DFT results

When the reaction Si-H + NH3 → Si-NH2 + H2 of one molecule with one Si-H bond in amorphous hydrogenated silicon nitride (SiN:H) with 20 atomic percent hydrogen (simulation cell Si44N62H26) (at one 1.46 Å bond picked as typical, with the attacked Si bonded to 1 H and 3 N, and the leaving H to 1 Si) is calculated with PBE0-D3(BJ) on r2SCAN+rVV10 geometries (remark: the glass is a bond-switching model), the calculated Γ-point band gap of the cell before the molecule is introduced is 5.20 eV, the calculated Γ–Γ gap of the periodic cell at the reactant-complex geometry is 5.20 eV, the calculated supercell bandgap at the Γ point in the transition state is 5.16 eV and the calculated Γ-point electronic gap of the cell in the reaction's final state is 5.18 eV.
When the reaction B-N + HF → B-F + H-N of one molecule with one B-N bond in SiBCN (amorphous, 8 at% H, model formula Si28B24N54C8H10) (at one 1.44 Å bond picked for a low transition state, with the attacked B bonded to 3 N, and the leaving N to 1 H, 1 B and 1 Si at angles of 116° and 118° to the bond) is calculated with PBE0-D3(BJ) on r2SCAN+rVV10 geometries (remark: the glass is a bond-switching model; this glass's gap and easiest reactions may be those of defects; the highest of 2 saddles; the attacked bond doesn't fully break), the calculated supercell bandgap at the Γ point in the transition state is 3.79 eV.
When the reaction Si-F + H2 → Si-H + HF of one molecule with one Si-F bond in F-doped silicon oxide (SiOF) with 7 at.% F (amorphous Si36F8O68 model) (at one 1.59 Å bond picked as typical, with the attacked Si bonded to 1 F and 3 O, and the leaving F to 1 Si) is calculated with PBE0-D3(BJ) on r2SCAN+rVV10 geometries (remark: the glass is a bond-switching model), the calculated Γ-point band gap of the cell before the molecule is introduced is 8.47 eV, the calculated Γ–Γ gap of the periodic cell at the reactant-complex geometry is 8.52 eV, the calculated supercell bandgap at the Γ point in the transition state is 8.40 eV and the calculated Γ-point electronic gap of the cell in the reaction's final state is 8.42 eV.
We ran PBE0-D3(BJ) on r2SCAN+rVV10 geometries on the reaction Si-CH3 + HF → Si-F + CH4 of one molecule with one Si-CH3 bond in OSG network (SiCOH) of composition Si22C22O33H66 with as many CH3 groups as silicon atoms (at one 1.85 Å bond picked for a low product, with the attacked Si bonded to 3 O and 1 C, and the leaving C to 3 H and 1 Si at angles of 110°, 110° and 113° to the bond) (remark: the glass is a bond-switching model) and found that its calculated Γ-point band gap of the cell before the molecule is introduced is 7.65 eV, its calculated Γ–Γ gap of the periodic cell at the reactant-complex geometry is 7.67 eV, its calculated supercell bandgap at the Γ point in the transition state is 7.65 eV and its calculated Γ-point electronic gap of the cell in the reaction's final state is 7.61 eV.
We ran PBE0-D3(BJ) on r2SCAN+rVV10 geometries on the reaction Si-C + HCl → Si-Cl + H-C of one molecule with one Si-C bond in Si32C16O48H32 model of organosilicate glass (SiCOH) in which one bridge in four is CH2 (at one 1.86 Å bond picked as typical, with the attacked Si bonded to 2 O and 2 C, and the leaving C to 2 H and 2 Si at angles of 107°, 110° and 115° to the bond) (remark: the glass is a bond-switching model) and found that its calculated Γ-point band gap of the cell before the molecule is introduced is 7.13 eV, its calculated Γ–Γ gap of the periodic cell at the reactant-complex geometry is 7.16 eV, its calculated supercell bandgap at the Γ point in the transition state is 6.18 eV and its calculated Γ-point electronic gap of the cell in the reaction's final state is 7.18 eV.
When the reaction Al-N + NH3 → Al-NH2 + H-N of one molecule with one Al-N bond in AlN in non-crystalline form (at one 1.86 Å bond picked for a low transition state, with the attacked Al bonded to 4 N, and the leaving N to 4 Al at angles of 86°, 107° and 162° to the bond) is calculated with r2SCAN+rVV10 (remark: a learned potential made the glass), the calculated Γ-point band gap of the cell before the molecule is introduced is 2.69 eV and the calculated Γ–Γ gap of the periodic cell at the reactant-complex geometry is 2.84 eV.
We ran PBE0-D3(BJ) on r2SCAN+rVV10 geometries on the reaction Al-O + NH3 → Al-NH2 + H-O of one molecule with one Al-O bond in Zr2Al2O7 in non-crystalline form (at one 1.78 Å bond picked as typical, with the attacked Al bonded to 5 O, and the leaving O to 2 Al and 1 Zr at angles of 95° and 136° to the bond) (remark: a learned potential made the glass; the attacked bond doesn't fully break) and found that its calculated supercell bandgap at the Γ point in the transition state is 6.00 eV and its calculated Γ-point electronic gap of the cell in the reaction's final state is 6.04 eV.
We ran PBE0-D3(BJ) on r2SCAN+rVV10 geometries on the reaction La-O + NH3 → La-NH2 + H-O of one molecule with one La-O bond in LaAlO3 in non-crystalline form (at one 2.28 Å bond picked for a low transition state, with the attacked La bonded to 6 O, and the leaving O to 3 La at angles of 103° and 114° to the bond) (remark: a learned potential made the glass; the attacked bond doesn't fully break) and found that its calculated supercell bandgap at the Γ point in the transition state is 6.03 eV and its calculated Γ-point electronic gap of the cell in the reaction's final state is 6.02 eV.